First-principles data

one CO molecule on free-standing monolayer h-BN with a six-atom hole (one ring) whose 6 rim atoms each carry one H, in its physisorption well on the way in by r2SCAN+rVV10 => distance between the closest pair of molecule C and sheet H atoms 3.06 Å, O-C bond length in the molecule 1.136 Å, maximum atomic displacement in the sheet 0.22 Å, total magnetic moment 0.00 Bohr magnetons